| crystal | system | theory | result |
|---|---|---|---|
| addition reaction MoO2F2 + CH3OH → Mo(OHCH2O)(OH)F2 in the gas phase | - | ωB97X-D3(BJ) | H-C distance (broken bond, in the product) 4.30 Å; H-C Mayer bond order (broken bond, in the product) 0.00; H-O distance (new bond in the product) 0.97 Å; H-O Mayer bond order (new bond in the product) 0.94; C-O distance (new bond in the product) 1.39 Å; C-O Mayer bond order (new bond in the product) 0.97 |
| transition structure for gas-phase silyl-group transfer between Pt(CH2CHCH2)2 and SiH4 to form Pt(CH2CHCH2)(SiH3) and CH3CHCH2 | via the spin-singlet route | ωB97X-D3(BJ) | H-C distance (forming bond) 1.56 Å; H-C Mayer bond order (forming bond) 0.29 |
| transition state of the gas-phase silylation Rh(C2H4)2Cp + SiH4 → Rh(C2H4)2(SiH3) + CpH | step 1 of 2 on the singlet surface | ωB97X-D3(BJ) | H-C distance (bond that the reaction forms) 2.69 Å; H-C Mayer bond order (bond that the reaction forms) 0.00 |
| transition state of the gas-phase protolysis Ir(EtCp)(cod) + N2H4 → Ir(NH2NH)(cod) + EtCpH | singlet path; EtCpH: 1-ethylcyclopentadiene, cod: 1,5-cyclooctadiene | ωB97X-D3(BJ) | H-C distance (forming bond) 1.22 Å; H-C Mayer bond order (forming bond) 0.66 |
| the transition state of the gas-phase silylation IrCp(CO)2 + SiH4 → Ir(SiH3)(CO)2 + CpH | singlet path, step 2 of 2 | ωB97X-D3(BJ) | H-C distance (bond that the reaction forms) 1.51 Å; H-C Mayer bond order (bond that the reaction forms) 0.43 |
| transition state for conversion of Zn(C2H5)2 and CH3OH into Zn(C2H5)(CH3O) and C2H6 by homogeneous vapor-phase protonolysis | via the spin-singlet route | ωB97X-D3(BJ) | H-C distance (forming bond) 1.44 Å; H-C Mayer bond order (forming bond) 0.43 |
| transition state for conversion of Zn(C2H5)2 and HCOOH into Zn(C2H5)(HCOO) and C2H6 by homogeneous vapor-phase protonolysis | via the spin-singlet route | ωB97X-D3(BJ) | H-C distance (forming bond) 1.49 Å; H-C Mayer bond order (forming bond) 0.35 |
| transition state for conversion of Rh(CH2CHCH2)(CO)2 and CH3OH into Rh(CH3O)(CO)2 and CH3CHCH2 by homogeneous vapor-phase protonolysis | via the spin-singlet route | ωB97X-D3(BJ) | H-C distance (forming bond) 1.33 Å; H-C Mayer bond order (forming bond) 0.58 |
| transition state for Al(CH3)3 + SiH3NHSiH3 → Al(N(SiH3)2)(CH3)2 + CH4 in the gas phase | singlet path; second reactant: a molecular model of an imide bridge; surface modeled: silicon nitride | ωB97X-D3(BJ) | H-C distance (forming bond) 1.48 Å; H-C Mayer bond order (forming bond) 0.42 |
| transition state of the gas-phase protolysis WH2Cp2 + HCOOH → WH2(HCOO)Cp + CpH | via the spin-singlet route | ωB97X-D3(BJ) | H-C distance (forming bond) 1.13 Å; H-C Mayer bond order (forming bond) 0.84 |
| transition state of the gas-phase protolysis NiCp2 + N2H4 → Ni(NH2NH)Cp + CpH | via the spin-singlet route | ωB97X-D3(BJ) | H-C distance (forming bond) 1.27 Å; H-C Mayer bond order (forming bond) 0.61 |
| the transition state of the gas-phase protolysis Pt(MeCp)(CH3)3 + CH3OH → Pt(CH3O)(MeCp)(CH3)2 + CH4 | singlet path | ωB97X-D3(BJ) | H-C distance (forming bond) 1.35 Å; H-C Mayer bond order (forming bond) 0.53 |